Simulation summary

compound	case	method	remark	C11 [GPa]	C22 [GPa]	C33 [GPa]	C23 [GPa]	C13 [GPa]	C12 [GPa]
polar orthorhombic (Pca21) ZrO2 with Gd on 12.5% of the cation sites and Nb on 12.5% of the cation sites	fully relaxed (zero stress), one Zr24Gd4Nb4O64 SQS realization, single ferroelectric domain, Voigt axes 1 ∥ long lattice vector and 3 ∥ P counted from fluorite	PBEsol	not checked against measurements	306	347	328	115	92	122
polar orthorhombic (Pca21) ZrO2 with Ce on 6.25% of the cation sites	(001) film with ε_xx = ε_yy = -2% in the film plane, one quasirandom Zr30Ce2O64 supercell, monodomain, index 1 for the long axis, index 3 for the polarization direction relative to fluorite	r2SCAN+rVV10	not checked against measurements	430	387	400	148	139	195
polar orthorhombic (Pca21) ZrO2 with Al on 6.25% of the cation sites, Ce on 3.12% of the cation sites and compensating vacancies on 1.56% of the O sites	stress-free, one quasi-random Zr29Al2CeO63 cell, single domain, axis 1 the long one and 3 along the polarization as counted from fluorite	LDA	not checked against measurements	355	382	367	133	126	151
polar Pca2₁ Hf0.5Zr0.5O2 containing Ca on 6.25% of cation sites together with compensating O-site vacancies on 3.12% of O sites	(001) film with ε_xx = ε_yy = -2% in the film plane, one quasirandom Hf15Zr15Ca2O62 supercell, monodomain, index 1 for the long axis, index 3 for the polarization direction relative to fluorite	r2SCAN+rVV10	not checked against measurements	402	374	407	146	142	196